DFT results

When a substitutional yttrium impurity in bcc Ta (site fraction 1/32) is calculated with AM05, the density of electronic states g(E) within roughly 0.4 eV on either side of the Fermi level is 1.324 states/eV per atom.
When gallium at the aluminum position (site 3 of 4) in Al4Mo3Ti5N4 (P3m1) (doped with 8.33% gallium) is calculated with HSE12s, the density of electronic states g(E) within roughly 0.4 eV on either side of the Fermi level is 0.415 states/eV per atom.
When Si substituting for In in rock-salt InAs (Fm-3m) (1 in 16) is calculated with optPBE-vdW (remark: doubtful), the density of electronic states g(E) within roughly 0.4 eV on either side of the Fermi level is 0.548 states/eV per atom.
We ran PBEsol on Sn2Cu2Pd3Ni (Pmmm) and found that its density of electronic states g(E) within roughly 0.4 eV on either side of the Fermi level is 0.488 states/eV per atom, its modulus of rigidity (Hill average) is 48.21 GPa, its Young's modulus E in the Hill approximation is 131.8 GPa, its Γ-point frequency of the computational cell's topmost phonon branch is 220.9 cm^-1, its ΔE_mix vs. Pmmm Pd2CuSn and Pmmm Ni2CuSn is 9.233 meV/atom and its ν_VRH is 0.367.
We ran TM on Ni7SiAl8 (Fd-3m) (two widely spaced dopants) and found that its density of electronic states g(E) within roughly 0.4 eV on either side of the Fermi level is 0.341 states/eV per atom.
We ran MS1 on a neutral missing palladium atom (next to 2 Nb, 8 Pd and 2 Sn) in SnPd6Nb (P4/mmm) (32-atom supercell) and found that its density of electronic states g(E) within roughly 0.4 eV on either side of the Fermi level is 0.506 states/eV per atom.
We ran r²SCAN+D3(BJ)-ATM on Au3Pd12Sb (P4/mmm) and found that its density of electronic states g(E) within roughly 0.4 eV on either side of the Fermi level is 0.989 states/eV per atom.
When bismuth at the antimony position in Sc4SbTe3 (Cmmm) (site fraction 1/4) is calculated with HSE12, the density of electronic states g(E) within roughly 0.4 eV on either side of the Fermi level is 0.496 states/eV per atom.